DFT results

## CuPt-ordered GaAlAs2 in R3m
optB86b-vdW results
crystallographic density Dx: 4.42 g/cm^3
decomposition energy ΔEd (compound minus competing phases): 4 meV per atom

## Hf₄C₃F₂ in P3̄m1, #164
r²SCAN+rVV10, from the optical spectrum results
ωp,intra: 3.82 eV